Calculated properties

Within r2SCAN, MgZn3S3Te (P3m1, No. 156) is found to have an a-axis length of 3.994 angstrom, a unit cell dimension c of 26.08 angstrom, a ρ_calc of 4.094 g cm⁻³ and an average nearest-neighbor distance of 2.384 angstrom.
TaTi3P4 (C2, No. 5) (at 12 GPa) was studied in r2SCAN, where its a-axis length equals 4.590 angstrom, its lattice constant b equals 11.09 angstrom, its unit cell dimension c equals 4.588 angstrom, its ρ_calc equals 6.378 g cm⁻³, its average nearest-neighbor distance equals 2.443 angstrom and its shortest P–X distance (X in the first shell) equals 2.438 angstrom.